rVV10 predicts that monoclinic Sn<sub>3</sub>O<sub>4</sub> in P2<sub>1</sub>/c has a lowest optical phonon at the zone centre (negative if imaginary) of 70.42 cm⁻¹.
r2SCAN gives tetragonal ordered Sc<sub>0.75</sub>In<sub>0.25</sub>N in I4/mmm (at 4.5 GPa) (remark: without LO-TO splitting) a highest zone-center phonon of 545 cm⁻¹.
r2SCAN gives orthorhombic NiIrTa in Imm2 a formation energy of -0.5 eV per atom.
HSE12 predicts that cubic IrMo<sub>3</sub> in Pm-3n (+2% uniaxial strain along [111]) has a volume of 15 Å³ per atom.
GLLB-SC gives rhombohedral PbSnTl<sub>2</sub>Br<sub>6</sub> in R3 an electron effective mass of 0.70 electron masses.
PBEsol predicts that orthorhombic Ga<sub>2</sub>RhMg<sub>3</sub> in Immm (+2% uniaxial strain along [100]) has a lowest optical phonon at the zone centre (negative if imaginary) of 78.62 cm⁻¹.
r2SCAN+D4 gives CaIn2O4 in Cmcm a calculated band gap of 2.4 eV. As measured, CaIn2O4 (Pnma) has a band gap of 3.2 eV (powder, approximate, RuO2-loaded photocatalyst).
HSE06 predicts that orthorhombic Na<sub>2</sub>RbH<sub>3</sub> in Immm (remark: without LO-TO splitting) has a highest zone-center phonon of 895 cm⁻¹.
DD-r2SCANH gives monoclinic GeBiTe<sub>2</sub>Se in C2 a calculated band gap of 0.8 eV.
MACE-MPA-0 (machine-learned potential) gives LaCuZnGa2 in I-4m2 a formation energy of -0.5 eV per atom.
BEEF-vdW gives SrPtSO6 in P312 an elastic constant C13 of 54.45 GPa, an elastic constant C33 of 131.9 GPa, an elastic constant C44 of 40.96 GPa, a Poisson's ratio (Hill average) of 0.300, a longitudinal speed of sound in a polycrystal of 5.514 km/s and a transverse speed of sound in a polycrystal of 2.945 km/s.
PBEsol gives AuCu6Zn in P4/mmm a density of states within about 0.2 eV of the Fermi level of 0.265 states/eV per atom, a shear modulus (Hill average) of 52.73 GPa, a Young's modulus (Hill average) of 142.7 GPa, an elastic constant C11 of 249.2 GPa, an elastic constant C12 of 101.3 GPa and an elastic constant C13 of 140.9 GPa.